First-principles data

According to r²SCAN+rVV10, Ge3SeTe4Y8 (R-3m, No. 166) has a field gradient Vzz (Ge) of -0.95 ×10²¹ V/m², a field gradient's asymmetry (Ge) of 0.71, a quadrupole coupling size (Ge) of 4.52 MHz, a highest NQR line (Ge) of 0.722 MHz, a field gradient Vzz (Se) of 0.65 ×10²¹ V/m² and a field gradient's asymmetry (Se) of 0.00. At the r²SCAN level, NaNbSe4Ti (Cm, No. 8) shows a field gradient Vzz (Na) of -0.69 ×10²¹ V/m², a field gradient's asymmetry (Na) of 0.63, a quadrupole coupling size (Na) of 1.73 MHz, a highest NQR line (Na) of 0.922 MHz, a field gradient Vzz (Ti) of -2.32 ×10²¹ V/m² and a field gradient's asymmetry (Ti) of 0.13. According to r²SCAN+rVV10, AuBi3Sr (Pmn21, No. 31) has a field gradient Vzz (Sr) of 3.49 ×10²¹ V/m², a field gradient's asymmetry (Sr) of 0.33, a quadrupole coupling size (Sr) of 25.7 MHz and a highest NQR line (Sr) of 4.25 MHz. According to r²SCAN, Pd8YZn2 (C2/m, No. 12) has a field gradient Vzz (Y) of -0.88 ×10²¹ V/m², a field gradient's asymmetry (Y) of 0.77, a field gradient Vzz (Zn) of -1.91 ×10²¹ V/m², a field gradient's asymmetry (Zn) of 0.02, a quadrupole coupling size (Zn) of 5.64 MHz and a highest NQR line (Zn) of 1.69 MHz. At the r²SCAN level, AsHSrZn (P4/nmm, No. 129) shows a field gradient Vzz (H) of -0.019 ×10²¹ V/m², a field gradient's asymmetry (H) of 0.00, a quadrupole coupling size (H) of 0.0013 MHz and a highest NQR line (H) of 0.001 MHz. According to r²SCAN, Ru3Sc2Zr (P4/mmm, No. 123) has a field gradient Vzz (Sc) of 0.10 ×10²¹ V/m², a field gradient's asymmetry (Sc) of 0.00, a quadrupole coupling size (Sc) of 0.511 MHz, a highest NQR line (Sc) of 0.110 MHz, a field gradient Vzz (Zr) of -0.50 ×10²¹ V/m² and a field gradient's asymmetry (Zr) of 0.00. At the r²SCAN level, Ta5Al3C (P63/mcm) shows a field gradient Vzz (Al) of -2.63 ×10²¹ V/m², a field gradient's asymmetry (Al) of 0.71, a quadrupole coupling size (Al) of 9.31 MHz, a highest NQR line (Al) of 2.59 MHz, a field gradient Vzz (C) of -0.58 ×10²¹ V/m² and a field gradient's asymmetry (C) of 0.00. According to r²SCAN, TiTaGeC (P-6m2) has a field gradient Vzz (Ti) of 0.86 ×10²¹ V/m², a field gradient's asymmetry (Ti) of 0.00, a quadrupole coupling size (Ti) of 5.16 MHz, a highest NQR line (Ti) of 1.11 MHz, a field gradient Vzz (Ta) of 4.82 ×10²¹ V/m² and a field gradient's asymmetry (Ta) of 0.00. At the r²SCAN+rVV10 level, BF4H4N (Pnma, No. 62) shows a field gradient Vzz (N) of 0.196 ×10²¹ V/m², a field gradient's asymmetry (N) of 0.97, a quadrupole coupling size (N) of 0.097 MHz, a highest NQR line (N) of 0.096 MHz, a field gradient Vzz (B) of -0.025 ×10²¹ V/m² and a field gradient's asymmetry (B) of 0.10. According to r²SCAN, MnNb6Sn (Pm-3, No. 200) has a field gradient Vzz (Nb) of 9.81 ×10²¹ V/m², a field gradient's asymmetry (Nb) of 0.78, a quadrupole coupling size (Nb) of 75.9 MHz, a highest NQR line (Nb) of 12.0 MHz, a field gradient Vzz (Mn) of 0.00 ×10²¹ V/m² and a field gradient Vzz (Sn) of 0.00 ×10²¹ V/m². At the r²SCAN+rVV10 level, CoTe2 (P63mc) shows a field gradient Vzz (Co) of 1.40 ×10²¹ V/m², a field gradient's asymmetry (Co) of 0.04, a quadrupole coupling size (Co) of 14.2 MHz and a highest NQR line (Co) of 3.05 MHz. At the r²SCAN level, Ga3LaZn9 (C2/m, No. 12) shows a field gradient Vzz (La) of 2.54 ×10²¹ V/m², a field gradient's asymmetry (La) of 0.78, a quadrupole coupling size (La) of 12.6 MHz and a highest NQR line (La) of 2.53 MHz. According to r²SCAN+U, CuFeLaO6 (P1, No. 1) has a field gradient Vzz (La) of 20.0 ×10²¹ V/m², a field gradient's asymmetry (La) of 0.54, a quadrupole coupling size (La) of 99.7 MHz, a highest NQR line (La) of 20.7 MHz, a field gradient Vzz (Cu) of -11.5 ×10²¹ V/m² and a field gradient's asymmetry (Cu) of 0.72. According to r²SCAN, Co2RhV2 (P4/mbm, No. 127) has a field gradient Vzz (V) of -0.98 ×10²¹ V/m², a field gradient's asymmetry (V) of 0.79, a quadrupole coupling size (V) of 1.23 MHz, a highest NQR line (V) of 0.246 MHz, a field gradient Vzz (Co) of 4.77 ×10²¹ V/m² and a field gradient's asymmetry (Co) of 0.73. According to r²SCAN, TiNbIn2 (P4/mmm) has a field gradient Vzz (Ti) of 3.85 ×10²¹ V/m², a field gradient's asymmetry (Ti) of 0.00, a quadrupole coupling size (Ti) of 23.0 MHz, a highest NQR line (Ti) of 4.93 MHz, a field gradient Vzz (Nb) of 5.13 ×10²¹ V/m² and a field gradient's asymmetry (Nb) of 0.00. At the r²SCAN level, Ag2SrZn (Pnma, No. 62) shows a field gradient Vzz (Sr) of 3.80 ×10²¹ V/m², a field gradient's asymmetry (Sr) of 0.79, a quadrupole coupling size (Sr) of 28.0 MHz, a highest NQR line (Sr) of 4.43 MHz, a field gradient Vzz (Ag) of -7.36 ×10²¹ V/m² and a field gradient's asymmetry (Ag) of 0.97.